Relaxed structures from a DFT study of Ti on Si's site next to interstitial C in SiC (P63mc); 4H polytype, on the Si site with 4 C at 1.88 to 1.89 Å and the C site with 4 Si at 1.89 Å

They can include metastable forms, forms that only their symmetry keeps from distorting, and reference structures, such as a clean host or a free molecule. Many lattices were held, and may come from another functional. Learned potentials proposed many of the starting structures, and made any amorphous part.

A supercell with the defect (81 C, 79 Si and 1 Ti atoms), relaxed in r2SCAN:
161
Lattice="-6.1558 10.6622 0 7.6948 -2.6655 -10.0772 -12.3116 -5.3311 0" pbc="T T T"
Si -0.008 -5.336 -10.072
Si 4.633 -2.642 -10.055
Si -9.221 -0.001 -10.073
Si 3.078 0.002 -10.075
Si -10.759 2.672 -10.072
Si -4.625 2.66 -10.073
Si 0.032 5.332 -10.054
Si -4.617 -2.663 -10.045
C -6.163 -5.352 -8.211
C -3.079 -5.347 -8.204
C -7.723 -2.66 -8.215
C -1.527 -2.661 -8.199
C 1.543 -2.667 -8.193
C 4.621 -2.665 -8.182
C -9.234 -0.001 -8.186
C -6.171 0.007 -8.204
C -3.069 0.011 -8.198
C -0.002 0.001 -8.189
C 3.074 -0.001 -8.189
C -10.77 2.666 -8.187
C -7.698 2.663 -8.191
C -4.62 2.664 -8.188
C -1.541 2.672 -8.193
C 1.529 2.668 -8.193
C -6.158 5.33 -8.187
C -3.074 5.331 -8.215
C 0.01 5.333 -8.178
C -4.625 -2.668 -8.116
Si -4.622 -6.219 -7.559
Si -6.227 -3.592 -7.578
Si -3.035 -3.585 -7.571
Si 0.008 -3.553 -7.554
Si -7.699 -0.893 -7.56
Si -1.541 -0.888 -7.555
Si 1.536 -0.89 -7.559
Si 4.609 -0.895 -7.552
Si -4.624 -0.834 -7.57
Si -9.234 1.775 -7.554
Si -6.164 1.778 -7.554
Si -3.075 1.786 -7.553
Si -0.007 1.779 -7.558
Si 3.06 1.777 -7.558
Si -7.697 4.435 -7.554
Si -4.615 4.443 -7.564
Si -1.537 4.448 -7.563
Si 1.542 4.44 -7.551
Si -3.075 7.103 -7.565
Si 0.005 7.111 -7.552
C -6.365 -3.672 -5.758
C -7.726 -6.264 -5.665
C -2.913 -3.655 -5.722
C -9.292 -3.558 -5.668
C -10.778 -0.889 -5.658
C -7.703 -0.898 -5.662
C -1.544 -0.889 -5.658
C 1.53 -0.894 -5.667
C -4.624 -0.692 -5.722
C -12.308 1.778 -5.661
C -9.238 1.774 -5.66
C -6.174 1.793 -5.66
C -3.063 1.807 -5.661
C -0.02 1.779 -5.664
C -10.784 4.444 -5.663
C -7.689 4.42 -5.66
C -4.617 4.44 -5.668
C -1.535 4.457 -5.669
C -6.124 7.11 -5.663
C -3.074 7.091 -5.673
Ti -4.622 -2.666 -5.318
Si -6.205 -5.354 -5.053
Si -7.743 -2.696 -5.055
Si -1.509 -2.669 -5.032
Si -12.309 0.007 -5.039
Si -9.238 -0.003 -5.038
Si -6.173 0.021 -5.043
Si -3.068 0.029 -5.033
Si -0.002 0.002 -5.041
Si 3.065 -0.007 -5.048
Si -10.774 2.667 -5.039
Si -7.698 2.664 -5.038
Si -4.62 2.664 -5.044
Si -1.538 2.688 -5.041
Si 1.51 2.665 -5.038
Si -9.222 5.309 -5.044
Si -6.155 5.33 -5.045
Si -3.08 5.326 -5.043
Si -4.597 7.991 -5.047
Si -1.546 7.973 -5.042
C -3.919 -2.264 -3.482
C -5.072 -2.929 -3.311
C -9.245 -5.342 -3.156
C -7.793 -2.685 -3.157
C -13.853 2.634 -3.15
C -4.623 2.661 -3.152
C -1.522 2.714 -3.151
C -12.375 5.255 -3.156
C -6.159 5.328 -3.153
C -3.082 5.323 -3.152
C -4.567 7.99 -3.159
C -10.803 -2.66 -3.146
C -12.306 0.014 -3.148
C -9.237 0.001 -3.145
C -6.15 -0.023 -3.147
C 0.017 0.01 -3.149
C -3.007 0.124 -3.137
C -10.768 2.666 -3.146
C -7.696 2.665 -3.149
C -9.248 5.349 -3.147
C -7.549 7.998 -3.137
Si -7.724 -4.462 -2.521
Si -10.767 -4.437 -2.522
Si -9.28 -1.775 -2.518
Si -6.305 -1.792 -2.508
Si -12.312 -1.748 -2.51
Si -13.853 0.873 -2.513
Si -10.771 0.894 -2.512
Si -7.694 0.889 -2.517
Si -4.605 0.89 -2.507
Si -1.486 0.964 -2.514
Si -15.368 3.546 -2.523
Si -12.329 3.51 -2.518
Si -9.23 3.556 -2.517
Si -6.156 3.554 -2.522
Si -3.083 3.554 -2.521
Si -10.858 6.097 -2.507
Si -7.685 6.23 -2.508
Si -4.614 6.217 -2.526
Si -6.059 8.893 -2.513
Si -2.735 -1.581 -2.42
C -10.765 -4.441 -0.629
C -12.309 -1.766 -0.611
C -9.238 -1.774 -0.623
C -6.162 -1.777 -0.633
C -13.849 0.882 -0.614
C -10.774 0.889 -0.611
C -7.691 0.891 -0.626
C -4.61 0.886 -0.616
C -1.52 0.899 -0.625
C -12.311 3.547 -0.624
C -15.383 3.554 -0.63
C -9.229 3.557 -0.626
C -6.155 3.555 -0.625
C -3.08 3.552 -0.628
C -13.852 6.217 -0.624
C -10.775 6.212 -0.633
C -7.694 6.227 -0.618
C -4.621 6.223 -0.634
C -9.186 8.91 -0.594
C -6.131 8.893 -0.618
Si -10.772 -2.669 -0.003
Si -9.229 0.003 -0.001
Si -6.154 0.003 0
Si -13.854 2.664 -0.003
Si -10.768 2.67 -0.001
Si -7.693 2.667 0.001
Si -1.537 2.668 -0.004
Si -15.389 5.328 0
Si -9.23 5.332 0
Si -6.156 5.332 -0.001
Si -3.089 5.332 -0.01
Si -10.762 8.001 -0.036
